[DFT-PBE] SnGaSr [P6_3mc, No. 186]: ω_p,min over all directions = 2.55 eV, largest principal plasma frequency = 4.91 eV, rms electron velocity at the Fermi level = 6.73 10⁵ m/s, resistivity–MFP product = 27.2 10⁻¹⁶ Ω m², resistivity–mean free path product along the most favorable axis = 14.3 10⁻¹⁶ Ω m², ρ × λ (worst-case axis) = 49.8 10⁻¹⁶ Ω m²